A neutral P vacancy (site 3 of 3) in Ga7P3As3Sb in Cm (42-atom cell, from the pure elements) was studied in MS-B86bl (remark: doubtful: it includes the strain energy of another functional's geometry), where its defect formation energy equals 3.24 eV.

Within r²SCAN, a neutral missing Cu atom in CuRh5Ti4 in P4/mmm, #123 (40 atoms per supercell, pure elements as reference) is found to have a defect formation energy of 0.97 eV.

Within r²SCAN, a neutral missing Sr atom (11-fold site) in BaSi2-type strontium digermanide (supercell of 24 atoms, under germanium-rich conditions) is found to have a defect formation energy of 2.51 eV.

Within DFT-LDA, a neutral K antisite on the Cs site in InK2CsCl6 in R3, #146 (40 atoms per supercell, pure elements as reference) (remark: doubtful: it includes the strain energy of another functional's geometry) is found to have a defect formation energy of 0.37 eV.

A neutral Ti vacancy in Ti2WSi2 in P4/mbm (30-atom cell, from the pure elements) was studied in r2SCAN+SOC (remark: doubtful: it includes the strain energy of another functional's geometry), where its defect formation energy equals 3.74 eV.

The neutral Cu interstitial in Zn2HgSeTe2 in P3m1, #156 (36 atoms per supercell, pure elements as reference) was studied in r²SCAN (remark: doubtful), where its defect formation energy equals 1.54 eV.

A neutral missing As atom (site 1 of 2) in Ga6PAs5 in P31m, #157 (36 atoms per supercell, pure elements as reference) was studied in DFT-LDA (remark: doubtful: it includes the strain energy of another functional's geometry), where its defect formation energy equals 3.12 eV.

A neutral missing S atom (next to 1 Nb and 2 Sn) in a sheet of Sn2NbS6 (27 atoms per supercell, pure elements as reference) was studied in optB88-vdW (remark: doubtful: it includes the strain energy of another functional's geometry), where its defect formation energy equals 1.34 eV.

Within GGA-PBEsol, a neutral Cu antisite on the Sn site in SnCuPd2 in P4/mmm, #123 (32 atoms per supercell, pure elements as reference) is found to have a defect formation energy of 0.71 eV.

A neutral missing W atom in Al2WTa5C4 in P-3m1, #164 (48 atoms per supercell, pure elements as reference) was studied in r2SCAN+SOC (remark: doubtful: it includes the strain energy of another functional's geometry), where its defect formation energy equals 0.60 eV.

Within r²SCAN, a neutral Ag antisite on the Cr site in ZnAgCr4S8 in I-4m2, #119 (28 atoms per supercell, pure elements as reference) (remark: doubtful: it includes the strain energy of another functional's geometry) is found to have a defect formation energy of 3.78 eV.

A neutral H self-interstitial in BeSrAsH in P4/nmm, #129 (32 atoms per supercell, pure elements as reference) was studied in BEEF-vdW (remark: doubtful: it includes the strain energy of another functional's geometry), where its defect formation energy equals 1.84 eV.

Within r²SCAN, a neutral missing Ga atom in Ga2Zn3Sr in P6/mmm, #191 (36 atoms per supercell, pure elements as reference) (remark: doubtful) is found to have a defect formation energy of 0.31 eV.

Within vdW-DF-cx, a neutral missing Si atom (next to 1 Ni, 3 Si and 3 Ti) in Ni2TiSi6 in P-3m1, #164 (36 atoms per supercell, pure elements as reference) (remark: doubtful: it includes the strain energy of another functional's geometry) is found to have a defect formation energy of 1.29 eV.

Within GGA-PBEsol, the neutral H interstitial in ordered Sc0.2Al0.8N in Cm, #8 (50 atoms per supercell, pure elements as reference) is found to have a defect formation energy of 1.82 eV.

A neutral Ir-on-Al antisite (next to 3 Ir) in IrAg2CuAl4 in P3m1 (32-atom cell, from the pure elements) was studied in GGA-PBEsol, where its defect formation energy equals 1.40 eV.

Within r2SCAN+SOC, a neutral Hg vacancy in RhHg2 in P4/mmm (24-atom cell, Rh-rich) is found to have a defect formation energy of 1.80 eV.

Within DFT-LDA, a neutral Mg antisite on the Sc site in Al9Sc2Mg in P4/mmm, #123 (48 atoms per supercell, pure elements as reference) (remark: doubtful: it includes the strain energy of another functional's geometry) is found to have a defect formation energy of 2.34 eV.

A neutral N vacancy in SrNi2Si2N in I4/mmm (30-atom cell, from the pure elements) was studied in GGA-PBEsol, where its defect formation energy equals 2.56 eV.

Within r²SCAN, a neutral missing Li atom in GaCd2LiS4 in I-42m, #121 (32 atoms per supercell, pure elements as reference) is found to have a defect formation energy of 4.04 eV.

Within PET-OMat-S (machine-learned potential), a neutral Sc interstitial in Sc8Ta in I4/mmm (27-atom cell, Ta-rich) is found to have a defect formation energy of 2.45 eV.

Within r2SCAN+rVV10, a neutral Cu self-interstitial in H2CuFe2As2O10 in P-1, #2 (34 atoms per supercell, pure elements as reference) (remark: not the ground state; doubtful: it includes the strain energy of another functional's geometry) is found to have a defect formation energy of 0.64 eV.

A neutral missing Se atom (site 1 of 4) in PtSnSe4 in P-3m1, #164 (48 atoms per supercell, pure elements as reference) was studied in r2SCAN+D3(BJ), where its defect formation energy equals 2.20 eV.

A neutral Mn vacancy in Ta2Mn in I4/mmm (27-atom cell, Ta-rich) was studied in HSE (remark: doubtful: it includes the strain energy of another functional's geometry), where its defect formation energy equals 2.06 eV.